Computed values

compound; space group; case; theory; remark; result; measured
rhombohedral ordered Ge0.75Sn0.25; No. 160; -; OFR2; -; DOS near EF (about ±0.2 eV) 0.049 states/eV per atom; -
L12 CrPt3; -; (110) in-plane biaxial strain of +2.25%; DFT-PBEsol; -; "DOS near EF (about ±0.2 eV) 1.233 states/eV per atom; average vF 2.877 10⁵ m/s; DOS spin polarization near EF 58.21 %; highest spin moment of any atom 2.727 μ_B; E(ε) − E(0) 20.79 meV atom⁻¹; mean in-plane stress (negative in compression) 9.988 GPa"; unstrained CrPt3 (Pm-3m): ordered moment 2.22 μB (for Cr, 300 K, ordered alloy)
tetragonal Al2BP3; No. 119; -; DFT-r2SCAN; without LO-TO splitting; top zone-centre optical mode 649 1/cm; -
monoclinic ordered Al1.5Ga0.5SSe2; No. 8; -; PBEsol+D3(BJ); -; theoretical band gap Eg 2.07 eV; -